{"formula": "Cd2HgTe3", "sg": "Cc", "xc": "r2SCAN+rVV10", "density [g/cm³]": 6.45, "energy relative to competing phases [meV/atom]": 4, "cohesive energy per atom [eV atom⁻¹]": 2.20}
{"formula": "GaTi4N2", "sg": "Cmcm", "xc": "r²SCAN", "net magnetic moment μ [μB/atom]": 0.00}